{"compound": "GaN", "system": "F(N) defect, charge +1, spin 1/2, about Cs symmetry, nucleus: Ga with 3 N at 1.90 to 1.91 Å and 1 F at 2.07 Å, 3.44 Å from the atom with the most spin, mean of 2 alike", "method": "r2SCAN on HSE06 geometries", "remark": "this charge is never the stable one; the isotropic part lacks core polarization; in a test radical the isotropic part was over 25% off the all-electron value", "A_iso(⁶⁹Ga) [MHz]": 69.6, "⁶⁹Ga anisotropic hyperfine parameter b (A∥ = a + 2b) [MHz]": 8.28}